Calculated properties

CaSc4O6 [Cmcm, #63] by DFT (r2SCAN) => optical transmission window width above the lowest-energy plasmon 2.85 eV, width of the hyperbolic energy window 0.69 eV, metric chroma (C*) 87, lightness in CIE L*a*b* colour space 68, a* 27, b* 83
KN3H [P1, #1] by hybrid DFT (HSE06) => computed E_g (direct) 4.25 eV, crystal density 1.54 g/cm³, ΔE vs. competing phases 34 meV per atom
Ca3WN3(111) slab [Cmcm, #63] by DFT (r2SCAN) => work function 2.61 eV
sphene (CaTiSiO5) [C2/c, #15] by r2SCAN+rVV10 => computed bandgap energy 3.50 eV
Cu2BeSiS4 [I-4], temperature: 300 by DFT (r2SCAN) => κ_L,c(300 K) from DFT (r2SCAN) + phonon BTE 8.51 W m-1 K-1
LaAuAl3 [I4mm, #107], element: Au by r2SCAN, harmonic => RMS displacement of Au along one axis at 298 K (r2SCAN) 0.082 Å
orthorhombic SiAs2 [Pbam] by DFT (r2SCAN) => bulk modulus B 18 GPa
pyrite-type NiAs2, temperature: 600, bands: hse06, doping: 21 by r2SCAN's bands fitted to HSE06's (with spin-orbit coupling) => band gap E_g used in the calculation (HSE06 including spin–orbit interaction, overlap counted as negative) -0.51 eV